Simulation summary

[rev-vdW-DF2] AlCl4 adsorbed on Al/Cu-terminated θ-CuAl2(101) (remark: this method missed its lab check; some starts fell apart, so it may be short-lived): ΔE_f (vs. Al(s), HCl(g), H₂(g)) = -5.56 eV
[r²SCAN] rhombohedral lanthanum aluminium oxide (space group R3̄c, #167), vanadium at the Al position, lowest-energy configuration for each charge state (remark: rough, as the host's stress is far from linear; not checked against measurements): pressure derivative of the (+2/+1) level position above the valence-band maximum = 6 meV/GPa, pressure coefficient of E_C − ε(+2/+1) = -12 meV/GPa